## Si$_3$N$_4$(0001) [P6$_3$/m] grown on Cd$_2$GeAs$_4$(100) [Pnma]
r²SCAN+rVV10 results
separation work: 1.72 J/m2
shortest interatomic distance across the interface: 1.89 Å
interfacial dipole: 0.32 eV

## Cu contact on N-terminated diamond(111)
r2SCAN meta-GGA results
interfacial energy γ: 4.59 J/m2

## P-43m Cu3NbS4(110) on F-43m AlP(110)
r²SCAN+rVV10 with HSE06 band edges results
barrier height for holes going from Cu$_3$NbS$_4$ to AlP: -0.04 eV
barrier height for electrons going from AlP to Cu$_3$NbS$_4$: 0.27 eV

## β-Ga1.75Al0.25O3/β-In0.5Al0.5GaO3 heterojunction, strained to β-Ga1.75Al0.25O3 (010)
a dielectric-dependent hybrid + spin-orbit coupling results
remark: this method failed a lab check: barrier for holes
barrier height for holes going from β-Ga1.75Al0.25O3 to β-In0.5Al0.5GaO3: -0.227 eV

## TaB$_2$(10$\bar{1}$1) [P6/mmm] grown on AlP(110) [F$\bar{4}$3m]
r²SCAN+rVV10 results
remark: this method failed a lab check: work of separation
separation work: 1.54 J/m2

## K$_3$AuO(110) [Pm$\bar{3}$m]/CdZnTe$_2$(112) [P$\bar{4}$m2] [zincblende (110)] heterointerface
r²SCAN+rVV10 with HSE06 band edges results
barrier height for holes going from K$_3$AuO to CdZnTe$_2$: 1.23 eV
barrier height for electrons going from CdZnTe$_2$ to K$_3$AuO: 1.10 eV

## CdSe(110) [F$\bar{4}$3m] grown on Te(10$\bar{1}$0) [P3$_1$21]
r²SCAN+rVV10 results
separation work: 0.44 J/m2
shortest interatomic distance across the interface: 3.18 Å
interfacial dipole: 0.59 eV

## NbN(10$\bar{1}$0) [P$\bar{6}$m2] grown on AlP(110) [F$\bar{4}$3m]
r²SCAN+rVV10 results
remark: this method failed a lab check: work of separation
separation work: 0.69 J/m2

## monolayer WS2 on Rh(100)
r²SCAN+rVV10 with HSE06 band edges results
remark: this method failed a lab check: a barrier's change between two contacts, against spectra
Schottky barrier Φ$_n$: 0.969 eV
Schottky barrier Φ$_p$: 1.097 eV

## GaN/amorphous La$_{0.9}$Ca$_{0.1}$O$_{1.24}$N$_{0.14}$ interface
r²SCAN with hybrid band edges results
remark: a learned potential made the glass; this method failed a lab check: barrier for electrons
barrier height for electrons going from GaN to La$_{0.9}$Ca$_{0.1}$O$_{1.24}$N$_{0.14}$: 0.855 eV

## Si$_3$Ge/amorphous P$_2$O$_5$ interface
dielectric-dependent PBE0 results
remark: a learned potential made the glass; this method failed its lab check
calculated energy gap of the insulator: 8.908 eV

## Hf$_5$Si$_3$ contact on Si(001), with As segregated at the interface
r²SCAN with HSE06 band edges results
remark: this method failed its lab check
Schottky barrier Φ$_n$: 0.26 eV
Schottky barrier Φ$_p$: 0.86 eV

## Pmc21 ScAlN2(010) [wurtzite (10-10)] on Fm-3m SrTe(100)
r²SCAN+rVV10 results
separation work: 0.73 J/m2
shortest interatomic distance across the interface: 2.72 Å
interfacial dipole: -0.51 eV

## Ca$_5$Si$_3$ contact on Si(111), with Ag segregated at the interface
r²SCAN with HSE06 band edges results
remark: this method failed its lab check
Schottky barrier Φ$_n$: 0.64 eV
Schottky barrier Φ$_p$: 0.48 eV

## ZnCl$_2$(110) [Pna2$_1$]/MgAl$_2$C$_2$(0001) [P$\bar{3}$m1] heterointerface
r²SCAN+rVV10 with HSE06 band edges results
barrier height for holes going from ZnCl$_2$ to MgAl$_2$C$_2$: -3.40 eV
barrier height for electrons going from MgAl$_2$C$_2$ to ZnCl$_2$: -0.35 eV

## Zr$_5$Te$_4$ contact on β-Ga$_2$O$_3$(001)
r2SCAN meta-GGA results
interfacial energy γ: -2.48 J/m2

## LaTe(100) [Fm$\bar{3}$m] grown on Cu$_2$ZnGeSe$_4$(001) [I$\bar{4}$2m]
r²SCAN+rVV10 results
shortest interatomic distance across the interface: 2.67 Å
interfacial dipole: -1.61 eV

## I4/mmm TiAl3(001) on P42/mnm MnO2(100)
r²SCAN+rVV10 results
remark: this method failed a lab check: work of separation
separation work: 3.51 J/m2

## Ti$_3$AlC$_2$ contact on SiGe(110)
r²SCAN with HSE06 band edges results
remark: this method failed its lab check
Schottky barrier Φ$_n$: 0.49 eV
Schottky barrier Φ$_p$: 0.54 eV

## BeCu contact on BeTe(110)
r2SCAN meta-GGA results
interfacial energy γ: 1.64 J/m2

## crystalline MoTc on amorphous HfO2
r2SCAN meta-GGA results
remark: a learned potential made the glass; this method failed its lab check
eWF: 4.040 eV

## I-42d AgInTe2(110) on F-43m CdTe(110)
r²SCAN+rVV10 results
remark: not checked against measurements
barrier height for holes going from AgInTe$_2$ to CdTe: 0.33 eV
barrier height for electrons going from CdTe to AgInTe$_2$: -0.21 eV

## Sc contact on InAlP$_2$(110)
r2SCAN meta-GGA results
interfacial energy γ: -3.76 J/m2

## Cu$_2$HgSiTe$_4$(001) [I$\bar{4}$2m] grown on MgO(100) [Fm$\bar{3}$m]
r²SCAN+rVV10 results
separation work: 0.55 J/m2
shortest interatomic distance across the interface: 2.05 Å
interfacial dipole: 1.03 eV